DFT results

## thermal ALD cycle Ir(CH2CHCH2)3/purge/O2/purge/NH3/purge for Ir growth on Ir(111), doses: 10 Pa for 2 s then 100 Pa for 10 s then 100 Pa for 10 s, with 5 s purges
a mean-field microkinetic model on optB88-vdW//rev-vdW-DF2 (worse than guessing on published processes) results
remark: this model missed its lab check; the precursor already loosens a ligand as it lands; the model has no sink for the precursor's carbon, so any that stays limits growth; no growth of Ir; that may be false, as this functional puts deposition too far uphill; the outcome rests on a by-product's vapour pressure, which is very unsure
net Ir growth per cycle at 400 °C: -0.087 atoms/nm²